{"formula": "sodium tin bromide (Na6SnBr8)", "sg": "Fm-3m", "case": "(210) slab", "xc": "r2SCAN", "surface energy γ [J/m²]": 0.21}